SiO2/4H-SiC (polar faces), Si atom (bonded to 3 C at 1.85 to 1.88 Å and 1 P at 2.18 Å; bonded to the added P; 1.4 Å into the 4H-SiC from the interface at the C face (000-1) of 4H-SiC) at a C dangling bond (backed by three Si) with P in place of the C (charge 0; 0.3 Å into the 4H-SiC from the interface at the C face (000-1) of 4H-SiC) in a stack by HSE06 (remark: one small model of the interface) → ground-state intrinsic atomic orbital (IAO) charge on the silicon atom 0.90 e
all-amorphous HfO2-on-SiO2 stack, Si atom (bonded to 4 O at 1.61 to 1.67 Å; 3.8 Å from the defect's centre; 0.8 Å into the amorphous SiO2 from the interface) at interstitial O (charge +2; 1.8 Å into the amorphous HfO2 from the interface) in a stack by HSE06 (remark: one small model of the interface; includes a wider rearrangement of the stack; atoms move off their sites) → ground-state intrinsic atomic orbital (IAO) charge on the silicon atom 1.82 e